Computed values

1. monoclinic ordered Sn₀.₂₅Si₀.₇₅ (C2/m), bismuth incorporated on the tin sublattice (BiSn), substitution level 1/8: r2SCAN electronic DOS in a window of about ±0.4 eV centered on the Fermi energy 0.197 states/eV per atom